Simulation summary

## SeOBr2 (P-1)
r2SCAN+D4 results
volume per atom: 28 Å^3/atom

## PNH3Cl3 (Pmn2_1)
r2SCAN+D4 results
volume per atom: 16 Å^3/atom

## Ni2TiMgSb2 (R3m)
DFT-PBE results
volume per atom: 18 Å^3/atom

## LiAg2AlF6 (Fm-3m)
DFT (r2SCAN) results
volume per atom: 11 Å^3/atom

## ZrAuIn (F-43m)
DFT (r2SCAN) results
volume per atom: 23 Å^3/atom

## Be4Co3As (R-3m), spin polarization neglected
DFT (r2SCAN) results
volume per atom: 9 Å^3/atom

## RbCu2S2 (I4/m)
DFT (r2SCAN) results
volume per atom: 22 Å^3/atom

## Rh7Te (P4/nmm)
DFT-PBE results
volume per atom: 17 Å^3/atom